First-principles data

MgZnO2 (Pmc21) with Nb on 3.12% of the Zn sites (6.6×10²⁰ cm⁻³), ordered alloy, periodic array of neutral dopants, at the undoped r2SCAN lattice, no spin-orbit coupling by LAK on r²SCAN geometries (remark: the same calculation in HSE06 missed its lab check) → calculated energy gap change of the dopant-free host with an equal number of excess electrons in a homogeneous neutralizing background -0.004 eV, upward shift of the absorption onset energy (pristine host, same electron density, uniform neutralising background) 0.742 eV, m*_e,opt of the undoped host at matched carrier density with jellium compensation 0.440 m0, unscreened Drude plasma energy with the dopants replaced by jellium at the same free-electron density 1.44 eV
GaSb (F-43m) with Sn on 6.25% of the Ga sites (1.1×10²¹ cm⁻³), periodic array of neutral dopants, at the undoped r2SCAN+rVV10 lattice, no spin-orbit coupling by TASK on r²SCAN geometries (remark: the same calculation in HSE06 missed its lab check) → calculated energy gap change of the dopant-free host with an equal number of excess electrons in a homogeneous neutralizing background -0.013 eV
ZnO (P63mc) with Bi on 2.78% of the Zn sites (1.2×10²¹ cm⁻³), periodic array of neutral dopants, at the undoped r2SCAN lattice, no spin-orbit coupling by TASK on r²SCAN geometries (remark: the same calculation in HSE06 missed its lab check) → calculated energy gap change of the dopant-free host with an equal number of excess electrons in a homogeneous neutralizing background -0.068 eV, upward shift of the absorption onset energy (pristine host, same electron density, uniform neutralising background) 1.225 eV, m*_e,opt of the undoped host at matched carrier density with jellium compensation 0.458 m0, unscreened Drude plasma energy with the dopants replaced by jellium at the same free-electron density 1.88 eV
bulk AlP (F-43m) in which 3.12% of the aluminum sites are occupied by silicon (impurity density 7.6×10²⁰ cm⁻³), periodic dopants in charge state q = 0, undoped lattice parameters from r2SCAN, w/o SOC by TASK on r²SCAN geometries (remark: the same calculation in HSE06 missed its lab check) → calculated energy gap change of the dopant-free host with an equal number of excess electrons in a homogeneous neutralizing background -0.049 eV, m*_e,opt of the undoped host at matched carrier density with jellium compensation 0.400 m0, unscreened Drude plasma energy with the dopants replaced by jellium at the same free-electron density 1.62 eV